Simulation summary

- bixbyite In2O3 in Ia-3, V_{In}–Mo_{In} complex, charge +1, spin 1/2, on the In site with 6 O at a mean 2.18 Å and the In site with 6 O at a mean 2.19 Å, about C1 symmetry, nucleus: In with 6 O at 2.11 to 2.22 Å, 2.16 Å from the atom with the most spin: PBEsol on HSE06 geometries (remark: this charge is never the stable one; the isotropic part lacks core polarization) isotropic hyperfine coupling constant a_iso for ¹¹⁵In -131 MHz, anisotropic ¹¹⁵In hyperfine interaction constant b (A∥ = a + 2b) -1.62 MHz